Relaxed structures from a DFT study of these cases:
- H2 adsorbed on a full inhibitor layer of pyridine (bound by pyridine → C5H4N* + H*; 3.8 per nm²) on bare C54-TiSi2(001)
- the reaction C5H4N* + H2 → pyridine + H* at a full inhibitor layer of pyridine (bound by pyridine → C5H4N* + H*; 3.8 per nm²) on bare C54-TiSi2(001)

They can include metastable forms and reference structures, such as a clean host or a free molecule. Learned potentials proposed many of the starting structures, and made any amorphous part.

A slab (C30H32N6Si64Ti32), relaxed in r2SCAN+rVV10 with the first 48 atoms held:
164
Lattice="12.5473 0 0 -1.763 12.492 0 0 0 27.5" pbc="T T F"
Si 4.962 0.254 6
Ti 2.242 0.781 6
Si 12.07 1.307 6
Si 9.447 1.816 6
Ti 6.727 2.342 6
Si 4.008 2.869 6
Si 1.384 3.377 6
Ti 11.212 3.904 6
Si 8.493 4.43 6
Si 5.869 4.939 6
Ti 3.15 5.465 6
Si 0.43 5.992 6
Si 10.354 6.5 6
Ti 7.634 7.027 6
Si 4.915 7.553 6
Si 2.292 8.062 6
Ti -0.428 8.588 6
Si 9.4 9.115 6
Si 6.776 9.623 6
Ti 4.057 10.15 6
Si 1.338 10.676 6
Si -1.286 11.184 6
Ti 8.542 11.711 6
Si 5.822 12.238 6
Ti 0 0 8.127
Si 9.828 0.527 8.127
Si 7.204 1.035 8.127
Ti 4.485 1.562 8.127
Si 1.765 2.088 8.127
Si 11.689 2.596 8.127
Ti 8.97 3.123 8.127
Si 6.25 3.65 8.127
Si 3.627 4.158 8.127
Ti 0.907 4.684 8.127
Si 10.735 5.211 8.127
Si 8.112 5.719 8.127
Ti 5.392 6.246 8.127
Si 2.673 6.773 8.127
Si 0.049 7.281 8.127
Ti 9.877 7.808 8.127
Si 7.158 8.334 8.127
Si 4.534 8.842 8.127
Ti 1.815 9.369 8.127
Si -0.905 9.896 8.127
Si 9.019 10.404 8.127
Ti 6.299 10.931 8.127
Si 3.58 11.457 8.127
Si 0.956 11.965 8.127
Si 3.554 0.515 10.229
Si 0.919 1.035 10.246
Si 5.391 2.564 10.24
Si 4.481 5.218 10.229
Si 1.809 5.739 10.246
Si 9.1 6.643 10.175
Si 6.187 7.37 10.249
Si 0.855 8.333 10.23
Si 9.888 11.444 10.24
Ti 6.264 0.023 10.34
Ti 10.756 1.551 10.35
Si 8.047 2.061 10.253
Ti 2.672 3.145 10.306
Si -0.035 3.65 10.295
Si 9.896 4.1 10.277
Ti -0.869 6.196 10.283
Ti 8.127 9.322 10.266
Si 5.395 9.903 10.305
Si 2.742 10.434 10.279
Ti 0.025 10.931 10.285
Si 7.192 11.93 10.28
Ti 7.174 4.693 10.369
Ti 3.558 7.849 10.367
Si 10.778 8.808 10.367
Si 7.876 7.333 11.976
Si 3.309 1.74 12.221
Si 11.438 0.17 12.309
Si 7.745 3.193 12.348
Ti 4.954 3.883 12.308
Si 4.063 6.314 12.329
Si 7.849 10.72 12.313
Ti 8.582 0.711 12.427
Ti 0.589 2.308 12.435
Si -0.325 4.843 12.429
Ti 9.356 5.323 12.407
Ti 1.393 7.032 12.382
Si 11.401 7.505 12.392
Si 0.542 9.57 12.355
Ti 10.483 10.238 12.435
Si 4.864 11.091 12.395
Si -0.279 12.34 12.384
Si 2.288 4.585 12.52
Ti 2.24 11.744 12.487
Si 5.925 1.499 12.572
Si 10.479 2.981 12.568
Ti 5.826 8.592 12.586
Si 3.076 9.246 12.584
Si 6.758 5.469 13.125
H 4.672 7.268 13.418
H 6.869 9.991 13.354
H -0.511 10.021 13.509
H 5.736 11.913 13.472
H 0.677 11.801 13.596
H 6.02 4.166 13.848
C 10.569 7.81 14.079
C 2.384 3.79 14.244
H 9.728 4.893 14.241
N 10.032 9.066 14.168
C 10.298 2.253 14.32
N 1.532 2.71 14.337
H 8.959 5.167 14.278
C 5.647 0.942 14.37
N 9.441 1.177 14.364
N 2.01 7.527 14.401
C 2.887 8.583 14.372
N 2.951 12.438 14.464
N 6.468 7.859 14.596
C 6.593 6.504 14.725
H 3.828 5.016 15.244
H 11.25 6.107 15.188
C 3.171 4.157 15.336
C 10.774 7.077 15.258
H 9.237 10.565 15.345
H 6.95 2.275 15.415
H 11.553 3.576 15.436
C 9.657 9.562 15.361
C 9.249 0.539 15.537
H 0.824 1.144 15.49
C 6.206 1.492 15.524
C 1.491 2 15.483
C 10.887 2.721 15.497
H 1.005 6.126 15.53
H 6.452 9.695 15.533
H 4.104 9.909 15.515
H 6.815 12.179 15.504
C 1.677 6.976 15.58
C 3.42 9.072 15.56
C 6.503 8.624 15.7
H 1.782 11.261 15.692
C 2.549 12.027 15.681
C 6.635 5.928 15.996
H 6.698 4.847 16.074
C 3.105 3.435 16.52
C 10.398 7.593 16.483
C 9.819 8.864 16.537
C 2.25 2.332 16.587
C 9.839 0.946 16.716
C 10.663 2.077 16.703
C 5.815 1.04 16.773
C 2.168 7.44 16.785
C 3.055 8.516 16.778
C 4.841 0.042 16.852
C 6.575 8.104 16.978
C 6.616 6.721 17.134
H 3.717 3.714 17.37
H 10.556 7.021 17.39
H 2.182 1.725 17.481
H 9.507 9.306 17.474
H 9.644 0.397 17.629
H 11.133 2.43 17.614
H 6.248 1.463 17.673
H 1.861 6.962 17.707
H 3.459 8.907 17.705
H 6.59 8.774 17.828
H 2.721 12.161 17.804
H 6.652 6.275 18.121

A slab (C30H30N6Si64Ti32), relaxed in r2SCAN+rVV10 with the first 48 atoms held:
162
Lattice="12.5473 0 0 -1.763 12.492 0 0 0 27.5" pbc="T T F"
Si 4.962 0.254 6
Ti 2.242 0.781 6
Si 12.07 1.307 6
Si 9.447 1.816 6
Ti 6.727 2.342 6
Si 4.008 2.869 6
Si 1.384 3.377 6
Ti 11.212 3.904 6
Si 8.493 4.43 6
Si 5.869 4.939 6
Ti 3.15 5.465 6
Si 0.43 5.992 6
Si 10.354 6.5 6
Ti 7.634 7.027 6
Si 4.915 7.553 6
Si 2.292 8.062 6
Ti -0.428 8.588 6
Si 9.4 9.115 6
Si 6.776 9.623 6
Ti 4.057 10.15 6
Si 1.338 10.676 6
Si -1.286 11.184 6
Ti 8.542 11.711 6
Si 5.822 12.238 6
Ti 0 0 8.127
Si 9.828 0.527 8.127
Si 7.204 1.035 8.127
Ti 4.485 1.562 8.127
Si 1.765 2.088 8.127
Si 11.689 2.596 8.127
Ti 8.97 3.123 8.127
Si 6.25 3.65 8.127
Si 3.627 4.158 8.127
Ti 0.907 4.684 8.127
Si 10.735 5.211 8.127
Si 8.112 5.719 8.127
Ti 5.392 6.246 8.127
Si 2.673 6.773 8.127
Si 0.049 7.281 8.127
Ti 9.877 7.808 8.127
Si 7.158 8.334 8.127
Si 4.534 8.842 8.127
Ti 1.815 9.369 8.127
Si -0.905 9.896 8.127
Si 9.019 10.404 8.127
Ti 6.299 10.931 8.127
Si 3.58 11.457 8.127
Si 0.956 11.965 8.127
Si 3.556 0.515 10.234
Si 0.922 1.024 10.247
Si 5.395 2.565 10.243
Si 4.494 5.219 10.234
Si 1.82 5.733 10.238
Ti -0.856 6.18 10.245
Si 9.117 6.66 10.176
Si 6.16 7.374 10.237
Si 0.857 8.336 10.225
Ti 6.268 0.026 10.348
Si 8.046 2.071 10.261
Ti 2.682 3.142 10.311
Si -0.022 3.634 10.286
Si 9.896 4.106 10.273
Si 10.772 8.816 10.343
Ti 8.124 9.316 10.271
Si 5.389 9.908 10.308
Si 2.739 10.436 10.286
Ti 0.024 10.926 10.295
Si 9.891 11.43 10.251
Si 7.196 11.924 10.295
Ti 10.763 1.547 10.372
Ti 7.174 4.7 10.377
Ti 3.547 7.856 10.368
Si 7.805 7.277 11.935
Si 3.32 1.743 12.231
Si 11.438 0.135 12.327
Ti 4.969 3.886 12.31
Si 4.032 6.314 12.324
Si 11.413 7.486 12.3
Si 7.863 10.704 12.329
Ti 8.603 0.727 12.436
Ti 0.587 2.301 12.43
Si 7.8 3.223 12.373
Si -0.299 4.846 12.39
Ti 9.412 5.395 12.392
Ti 1.382 7.026 12.366
Si 0.533 9.561 12.363
Si 4.863 11.09 12.409
Si -0.283 12.339 12.393
Si 2.286 4.581 12.525
Ti 10.482 10.186 12.461
Ti 2.239 11.744 12.499
Si 5.947 1.51 12.58
Si 10.479 3.028 12.579
Ti 5.811 8.601 12.589
Si 3.051 9.232 12.606
Si 6.839 5.409 13.19
H 4.675 7.238 13.408
H 6.874 9.984 13.367
H -0.516 9.972 13.548
H 5.758 11.919 13.469
H 0.666 11.795 13.608
H 6.004 4.158 13.878
C 10.348 7.554 13.856
N 9.972 8.856 14.109
C 10.309 2.312 14.33
N 1.507 2.716 14.342
C 2.35 3.804 14.257
C 5.652 0.95 14.376
N 9.466 1.221 14.368
N 1.918 7.518 14.396
C 2.808 8.56 14.395
N 2.944 12.458 14.471
H 10.498 5.548 14.647
N 6.413 7.838 14.595
C 6.554 6.486 14.745
C 10.173 6.573 14.844
H 3.751 5.063 15.274
C 9.551 9.184 15.34
H 6.96 2.279 15.42
C 3.104 4.196 15.362
C 9.273 0.587 15.543
H 0.797 1.152 15.495
C 6.207 1.506 15.529
C 1.452 2.017 15.494
C 10.889 2.785 15.508
H 11.554 3.641 15.451
H 0.781 6.182 15.479
H 6.268 9.68 15.508
H 9.308 10.233 15.494
H 6.854 12.215 15.509
C 1.482 7.007 15.558
C 3.268 9.069 15.605
H 3.961 9.899 15.59
C 6.32 8.611 15.691
H 1.741 11.317 15.701
C 2.522 12.069 15.689
C 6.482 5.923 16.021
H 6.561 4.844 16.115
C 9.703 6.919 16.1
C 9.433 8.262 16.364
C 2.183 2.371 16.611
C 3.02 3.487 16.552
C 9.846 1.007 16.726
C 10.661 2.144 16.716
C 5.797 1.073 16.78
C 1.893 7.498 16.784
C 2.806 8.551 16.808
C 4.806 0.092 16.859
H 9.568 6.163 16.865
C 6.256 8.102 16.973
C 6.311 6.721 17.142
H 9.105 8.589 17.341
H 3.606 3.786 17.414
H 2.104 1.771 17.509
H 9.648 0.46 17.639
H 11.122 2.505 17.629
H 6.226 1.501 17.68
H 1.504 7.062 17.694
H 6.157 8.778 17.813
H 3.149 8.963 17.75
H 2.666 12.232 17.812
H 6.241 6.281 18.131

A slab (C25H27N5Si64Ti32), relaxed in r2SCAN+rVV10 with the first 48 atoms held:
153
Lattice="12.5473 0 0 -1.763 12.492 0 0 0 27.5" pbc="T T F"
Si 4.962 0.254 6
Ti 2.242 0.781 6
Si 12.07 1.307 6
Si 9.447 1.816 6
Ti 6.727 2.342 6
Si 4.008 2.869 6
Si 1.384 3.377 6
Ti 11.212 3.904 6
Si 8.493 4.43 6
Si 5.869 4.939 6
Ti 3.15 5.465 6
Si 0.43 5.992 6
Si 10.354 6.5 6
Ti 7.634 7.027 6
Si 4.915 7.553 6
Si 2.292 8.062 6
Ti -0.428 8.588 6
Si 9.4 9.115 6
Si 6.776 9.623 6
Ti 4.057 10.15 6
Si 1.338 10.676 6
Si -1.286 11.184 6
Ti 8.542 11.711 6
Si 5.822 12.238 6
Ti 0 0 8.127
Si 9.828 0.527 8.127
Si 7.204 1.035 8.127
Ti 4.485 1.562 8.127
Si 1.765 2.088 8.127
Si 11.689 2.596 8.127
Ti 8.97 3.123 8.127
Si 6.25 3.65 8.127
Si 3.627 4.158 8.127
Ti 0.907 4.684 8.127
Si 10.735 5.211 8.127
Si 8.112 5.719 8.127
Ti 5.392 6.246 8.127
Si 2.673 6.773 8.127
Si 0.049 7.281 8.127
Ti 9.877 7.808 8.127
Si 7.158 8.334 8.127
Si 4.534 8.842 8.127
Ti 1.815 9.369 8.127
Si -0.905 9.896 8.127
Si 9.019 10.404 8.127
Ti 6.299 10.931 8.127
Si 3.58 11.457 8.127
Si 0.956 11.965 8.127
Si 0.916 1.041 10.241
Si 5.4 2.584 10.247
Ti 2.693 3.121 10.232
Si 4.5 5.213 10.221
Si 1.826 5.726 10.232
Si 9.125 6.646 10.179
Si 6.163 7.361 10.238
Si 0.868 8.32 10.237
Ti 6.257 0.032 10.349
Si 3.531 0.549 10.29
Si 8.032 2.079 10.254
Si -0.035 3.663 10.314
Si 9.927 4.11 10.272
Ti -0.855 6.188 10.252
Ti 8.126 9.309 10.28
Si 5.388 9.907 10.301
Si 2.732 10.433 10.285
Ti 0.025 10.932 10.303
Si 9.889 11.435 10.255
Si 7.194 11.925 10.286
Ti 10.759 1.553 10.377
Ti 7.181 4.701 10.364
Ti 3.558 7.849 10.37
Si 10.784 8.807 10.351
Si 7.802 7.243 11.934
Si 11.451 0.143 12.333
Si 3.242 1.84 12.335
Ti 4.928 3.904 12.332
Si 2.253 4.517 12.306
Si 4.103 6.337 12.309
Si 11.43 7.479 12.324
Si 7.858 10.714 12.323
Ti 8.564 0.714 12.421
Ti 0.578 2.336 12.412
Si 7.787 3.231 12.372
Ti 9.444 5.378 12.409
Ti 1.4 6.98 12.398
Si 0.53 9.546 12.373
Si 4.861 11.097 12.399
Si -0.287 12.361 12.403
Si -0.294 4.815 12.508
Ti 10.485 10.186 12.456
Ti 2.232 11.732 12.488
Si 5.925 1.517 12.559
Si 10.373 2.944 12.59
Ti 5.833 8.615 12.581
Si 3.07 9.236 12.599
Si 6.811 5.396 13.203
H 4.706 7.28 13.402
H 6.876 10.002 13.372
H -0.522 9.997 13.547
H 5.723 11.924 13.474
H 0.672 11.795 13.587
H 0.152 3.545 13.709
H 5.927 4.176 13.918
C 10.366 7.567 13.886
N 9.977 8.87 14.106
C 5.615 0.963 14.356
N 9.376 1.149 14.391
C 10.224 2.227 14.369
N 2.063 7.432 14.388
C 2.861 8.546 14.381
N 2.909 12.471 14.452
N 6.43 7.843 14.594
H 10.542 5.589 14.734
C 6.566 6.492 14.755
C 10.201 6.612 14.901
C 9.548 9.228 15.326
H 6.898 2.317 15.398
C 6.142 1.548 15.508
H 11.458 3.537 15.527
H 1.128 5.945 15.469
C 1.737 6.84 15.55
H 6.271 9.69 15.493
H 9.299 10.279 15.451
H 6.714 12.148 15.496
C 9.146 0.508 15.554
C 10.788 2.686 15.561
C 3.287 9.089 15.59
H 3.899 9.982 15.572
C 6.332 8.623 15.684
H 1.671 11.363 15.678
C 2.447 12.12 15.668
C 6.5 5.939 16.034
H 6.572 4.861 16.136
C 9.718 6.987 16.145
C 9.434 8.333 16.373
C 4.686 0.188 16.836
C 9.7 0.913 16.751
C 5.686 1.161 16.757
C 10.527 2.038 16.759
C 2.139 7.346 16.771
C 2.914 8.505 16.791
H 9.593 6.252 16.93
C 6.275 8.124 16.97
C 6.337 6.745 17.15
H 9.102 8.682 17.341
H 9.479 0.365 17.658
H 6.085 1.618 17.656
H 10.971 2.389 17.684
H 1.843 6.847 17.684
H 3.233 8.937 17.733
H 6.174 8.806 17.805
H 2.511 12.365 17.787
H 6.273 6.311 18.141

A slab (C25H27N5Si64Ti32), relaxed in r2SCAN+rVV10 with the first 48 atoms held:
153
Lattice="12.5473 0 0 -1.763 12.492 0 0 0 27.5" pbc="T T F"
Si 4.962 0.254 6
Ti 2.242 0.781 6
Si 12.07 1.307 6
Si 9.447 1.816 6
Ti 6.727 2.342 6
Si 4.008 2.869 6
Si 1.384 3.377 6
Ti 11.212 3.904 6
Si 8.493 4.43 6
Si 5.869 4.939 6
Ti 3.15 5.465 6
Si 0.43 5.992 6
Si 10.354 6.5 6
Ti 7.634 7.027 6
Si 4.915 7.553 6
Si 2.292 8.062 6
Ti -0.428 8.588 6
Si 9.4 9.115 6
Si 6.776 9.623 6
Ti 4.057 10.15 6
Si 1.338 10.676 6
Si -1.286 11.184 6
Ti 8.542 11.711 6
Si 5.822 12.238 6
Ti 0 0 8.127
Si 9.828 0.527 8.127
Si 7.204 1.035 8.127
Ti 4.485 1.562 8.127
Si 1.765 2.088 8.127
Si 11.689 2.596 8.127
Ti 8.97 3.123 8.127
Si 6.25 3.65 8.127
Si 3.627 4.158 8.127
Ti 0.907 4.684 8.127
Si 10.735 5.211 8.127
Si 8.112 5.719 8.127
Ti 5.392 6.246 8.127
Si 2.673 6.773 8.127
Si 0.049 7.281 8.127
Ti 9.877 7.808 8.127
Si 7.158 8.334 8.127
Si 4.534 8.842 8.127
Ti 1.814 9.369 8.127
Si -0.905 9.896 8.127
Si 9.019 10.404 8.127
Ti 6.299 10.93 8.127
Si 3.58 11.457 8.127
Si 0.956 11.965 8.127
Si 0.926 1.02 10.242
Si 4.485 5.204 10.232
Si 1.829 5.729 10.235
Ti -0.871 6.201 10.227
Si 9.103 6.666 10.175
Si 6.15 7.363 10.246
Si 0.859 8.319 10.235
Si 9.898 11.426 10.245
Ti 6.261 0.033 10.346
Si 3.55 0.533 10.264
Si 8.037 2.082 10.262
Si 5.396 2.579 10.251
Ti 2.682 3.126 10.266
Si -0.031 3.664 10.287
Si 9.897 4.123 10.267
Ti 8.122 9.315 10.277
Si 5.39 9.908 10.306
Si 2.741 10.432 10.285
Ti 0.027 10.929 10.31
Si 7.192 11.934 10.292
Ti 10.759 1.556 10.363
Ti 7.175 4.701 10.375
Ti 3.548 7.848 10.385
Si 10.782 8.803 10.36
Si 7.801 7.272 11.94
Si 11.45 0.139 12.304
Si 3.298 1.791 12.287
Ti 4.942 3.905 12.339
Si 4.111 6.327 12.332
Si 11.444 7.458 12.329
Si 7.871 10.721 12.327
Ti 8.614 0.741 12.432
Ti 0.595 2.347 12.378
Si 7.806 3.232 12.384
Si 2.146 4.432 12.397
Si -0.35 4.948 12.401
Ti 9.409 5.402 12.393
Ti 1.408 6.985 12.397
Si 0.542 9.545 12.371
Si 4.875 11.107 12.402
Si -0.286 12.365 12.425
Ti 10.494 10.197 12.459
Ti 2.243 11.735 12.489
Si 5.95 1.52 12.566
Si 10.488 3.039 12.555
Ti 5.836 8.626 12.593
Si 3.074 9.236 12.61
Si 6.813 5.414 13.207
H 4.718 7.301 13.399
H 6.905 10.002 13.383
H -0.509 9.972 13.546
H 5.767 11.934 13.466
H 1.717 3.373 13.611
H 0.685 11.791 13.595
H 5.981 4.153 13.907
C 10.358 7.555 13.874
N 9.983 8.861 14.097
C 10.406 2.285 14.294
C 5.654 0.953 14.362
N 9.525 1.226 14.353
N 2.042 7.449 14.399
C 2.858 8.55 14.394
N 2.932 12.476 14.457
N 6.431 7.853 14.606
H 10.516 5.571 14.716
C 6.563 6.501 14.763
C 10.189 6.598 14.888
C 9.566 9.221 15.32
H 6.989 2.256 15.404
C 11.122 2.667 15.431
H 11.812 3.503 15.353
H 9.329 10.274 15.45
C 9.387 0.56 15.519
C 6.214 1.505 15.514
H 1.065 5.991 15.478
H 6.285 9.699 15.509
H 6.92 12.226 15.507
C 1.696 6.87 15.56
C 3.29 9.085 15.604
H 3.917 9.968 15.589
C 6.341 8.631 15.697
H 1.687 11.378 15.685
C 2.477 12.12 15.674
C 6.502 5.945 16.041
H 6.576 4.867 16.141
C 9.72 6.977 16.135
C 9.451 8.325 16.367
C 10.969 1.978 16.625
C 10.081 0.898 16.662
C 4.743 0.163 16.844
C 5.766 1.111 16.765
C 2.1 7.369 16.783
C 2.902 8.51 16.805
H 9.592 6.242 16.921
C 6.288 8.129 16.982
C 6.346 6.75 17.159
H 9.128 8.676 17.337
H 11.532 2.263 17.506
H 9.927 0.325 17.569
H 6.187 1.546 17.664
H 1.785 6.88 17.695
H 3.227 8.936 17.748
H 6.195 8.809 17.82
H 2.572 12.338 17.795
H 6.286 6.315 18.15
